Computed values

At the r2SCAN meta-GGA level, cubic rubidium bromide (RbBr) (space group Fm-3m) (fixed KBr cell) shows an effective mass of electrons of 0.36 m₀.

At the DFT (PBEsol) level, rhombohedral GaInO3 (space group R32) (under biaxial strain of -2.25% in the (0001) plane) shows an effective mass of electrons of 0.17 m₀.

According to DFT (PBE), monoclinic Pb4SeTe5Zn2 (space group Pm) (remark: doubtful: the result may have an error that comes from the set-up or the analysis) has an effective mass of electrons of 0.39 m₀.

At the LAK level, trigonal CaH12I2O6 (space group P321) (fixed CaH12O6Br2 cell) shows an effective mass of electrons of 0.36 m₀.

At the LAK level, orthorhombic ClCsI2Sn (space group Pmmm) shows an effective mass of electrons of 0.82 m₀.

As measured, SiC (P63mc) has an electron mass of 0.61 m_e (6H). At the WC level, moissanite-6H (silicon carbide) (remark: doubtful: the k-points may have missed a band edge, or a crossing of bands) shows an effective mass of electrons of 0.49 m₀.

According to PBEsol+D3(BJ), orthorhombic O4SiSn (space group Cmmm) (under biaxial strain of +1% in the (001) plane) has an effective mass of electrons of 0.27 m₀.

At the DFT (PBEsol) level, ScAlO3 (space group R32) (+2% uniaxial strain along [0001]) shows an effective mass of electrons of 1.76 m₀.